First-principles data

When As2S5 (arsenic pentasulfide) (Fdd2) is calculated with r2SCAN and r2SCAN+rVV10 (remark: signs depend on the cell's orientation), the purely electronic Pockels coefficient r51 is -2.01 pm/V, the purely electronic Pockels coefficient r13 is -1.63 pm/V, the purely electronic Pockels coefficient r33 is 0.20 pm/V, the purely electronic Pockels coefficient r42 is -0.01 pm/V and the purely electronic Pockels coefficient r23 is -0.01 pm/V.

When CdS (R3m) is calculated with r2SCAN and r2SCAN+rVV10 (remark: signs depend on the cell's orientation), the purely electronic Pockels coefficient r33 is -1.98 pm/V, the purely electronic Pockels coefficient r13 is 1.04 pm/V, the purely electronic Pockels coefficient r51 is 1.04 pm/V and the purely electronic Pockels coefficient r22 is 0.84 pm/V.

We ran r²SCAN on Ca2NNbO3 (Cmc21) (remark: signs depend on the cell's orientation) and found that its purely electronic Pockels coefficient r33 is 3.72 pm/V, its purely electronic Pockels coefficient r13 is 1.02 pm/V, its purely electronic Pockels coefficient r23 is -0.37 pm/V, its purely electronic Pockels coefficient r51 is 0.83 pm/V and its purely electronic Pockels coefficient r42 is -0.36 pm/V.

When Al3CaO7Y (Cmm2) is calculated with r²SCAN (remark: signs depend on the cell's orientation), the purely electronic Pockels coefficient r51 is 0.10 pm/V, the purely electronic Pockels coefficient r33 is 0.03 pm/V, the purely electronic Pockels coefficient r42 is -0.14 pm/V, the purely electronic Pockels coefficient r13 is 0.09 pm/V and the purely electronic Pockels coefficient r23 is -0.14 pm/V.

We ran r2SCAN and r2SCAN+rVV10 on AlInSe3 (Cmc21) (remark: signs depend on the cell's orientation) and found that its purely electronic Pockels coefficient r23 is -1.36 pm/V, its purely electronic Pockels coefficient r33 is -0.93 pm/V, its purely electronic Pockels coefficient r13 is -0.48 pm/V, its purely electronic Pockels coefficient r42 is -1.09 pm/V and its purely electronic Pockels coefficient r51 is -0.48 pm/V.

When Cs2TeO3 (cesium tellurite) (P321) is calculated with r2SCAN and r2SCAN+rVV10 (remark: signs depend on the cell's orientation), the purely electronic Pockels coefficient r11 is -0.76 pm/V and the purely electronic Pockels coefficient r41 is 0.00 pm/V.

We ran r²SCAN on GaInMg3O6 (R3m) (remark: signs depend on the cell's orientation) and found that its purely electronic Pockels coefficient r33 is 0.26 pm/V, its purely electronic Pockels coefficient r22 is 0.07 pm/V, its purely electronic Pockels coefficient r51 is -0.03 pm/V and its purely electronic Pockels coefficient r13 is -0.03 pm/V.

We ran r2SCAN and r2SCAN+rVV10 on CsHgBr3 (P3121) (remark: signs depend on the cell's orientation) and found that its purely electronic Pockels coefficient r11 is 0.00 pm/V and its purely electronic Pockels coefficient r41 is 0.00 pm/V.

We ran r²SCAN on Ga4SnS7 (Pc) (remark: signs depend on the cell's orientation) and found that its purely electronic Pockels coefficient r33 is -1.83 pm/V, its purely electronic Pockels coefficient r23 is 0.80 pm/V, its purely electronic Pockels coefficient r31 is -0.20 pm/V, its purely electronic Pockels coefficient r51 is 0.63 pm/V, its purely electronic Pockels coefficient r11 is 0.05 pm/V and its purely electronic Pockels coefficient r13 is 0.63 pm/V.

When ClInK6Te4 (P63mc) is calculated with r2SCAN and r2SCAN+rVV10 (remark: signs depend on the cell's orientation), the purely electronic Pockels coefficient r33 is -3.38 pm/V, the purely electronic Pockels coefficient r51 is 0.32 pm/V and the purely electronic Pockels coefficient r13 is 0.33 pm/V.

We ran r²SCAN on La2O5Se (Pc) (remark: signs depend on the cell's orientation) and found that its purely electronic Pockels coefficient r31 is 0.04 pm/V, its purely electronic Pockels coefficient r11 is -0.22 pm/V, its purely electronic Pockels coefficient r33 is 0.21 pm/V, its purely electronic Pockels coefficient r13 is 0.12 pm/V, its purely electronic Pockels coefficient r51 is 0.11 pm/V and its purely electronic Pockels coefficient r53 is 0.04 pm/V.

We ran r²SCAN on benitoite-type KMgO9P3 (remark: signs depend on the cell's orientation) and found that its purely electronic Pockels coefficient r22 is 0.17 pm/V.

We ran r²SCAN on Ge2N3Na (Cmc21) (remark: signs depend on the cell's orientation) and found that its purely electronic Pockels coefficient r13 is -0.82 pm/V, its purely electronic Pockels coefficient r23 is -0.43 pm/V, its purely electronic Pockels coefficient r33 is 0.93 pm/V, its purely electronic Pockels coefficient r51 is -0.88 pm/V and its purely electronic Pockels coefficient r42 is -0.43 pm/V.

We ran r²SCAN on N12P6TeZn4 (I-43m) (remark: signs depend on the cell's orientation) and found that its purely electronic Pockels coefficient r41 is -0.64 pm/V.

We ran r2SCAN and r2SCAN+rVV10 on Mo2Se6W (P3m1) (remark: signs depend on the cell's orientation) and found that its purely electronic Pockels coefficient r33 is 0.12 pm/V, its purely electronic Pockels coefficient r22 is 0.11 pm/V, its purely electronic Pockels coefficient r51 is -0.04 pm/V and its purely electronic Pockels coefficient r13 is -0.01 pm/V.

We ran r2SCAN and r2SCAN+rVV10 on CdSb2 (Pna21) (remark: signs depend on the cell's orientation) and found that its purely electronic Pockels coefficient r42 is 1.81 pm/V, its purely electronic Pockels coefficient r13 is -1.80 pm/V, its purely electronic Pockels coefficient r51 is -1.66 pm/V, its purely electronic Pockels coefficient r33 is 1.80 pm/V and its purely electronic Pockels coefficient r23 is 1.86 pm/V.